Calculated properties

r2SCAN meta-GGA predicts that a freestanding sheet of ordered Hf₀.₅Zr₀.₅S₁.₂₅Se₀.₇₅ (Cm, #8) (2L) has an electron affinity of 5.3 eV. PBE+D3(BJ) gives the (112̄0) face of ordered Ga₀.₅Al₀.₅N (P3m1, #156) (6.3 Å thick film) an electron affinity of 3.5 eV. GGA-PBEsol predicts that the (112̄0) face of CuAuLi₄Sb₂ (R3m, #160) (9.0 Å thick film) has an electron affinity of 3.3 eV. HSE06@PBE predicts that the (1 0 0) face of AlIn₂As₃ (I4̄m2, #119) (8.4 Å thick film) has an electron affinity of 3.7 eV. GGA-PBEsol predicts that a film, in (101̄0) orientation, of zinc monosulfide (roughly 13 Å in thickness, outermost S sites occupied by O) has an electron affinity of 4.2 eV. SCAN predicts that the (0001) face of alpha-gallium sesquioxide (6.7 Å thick film) has an electron affinity of 3.7 eV. In experiments on Ga2O3 (C2/m), the electron affinity is 4 eV. DFT-LDA predicts that a freestanding sheet of CdPbI₄ (P2/m, #10) (2L) has an electron affinity of 4.3 eV. optB88-vdW gives a freestanding sheet of α-molybdic anhydride (2L) an electron affinity of 7.0 eV. Experiment gives MoO3 (Pnma) an electron affinity of 6.4 eV.